Computed values

Task: estimate the rev-vdW-DF2 result for subsurface Cl interstitial in Al-terminated γ-TiAl(110) (indices of the four-atom cell, 1.5 Cl atoms/nm², most stable site up to 2.15 Å deep) (remark: metastable, as a structure with a displaced host atom lies lower).
Answer: Cl height above the topmost atoms of the clean surface -2.61 angstrom, shortest Cl–Al distance 2.20 angstrom, shortest Cl–Ti distance 2.33 angstrom and partial charge on Cl from Bader analysis -1.29 e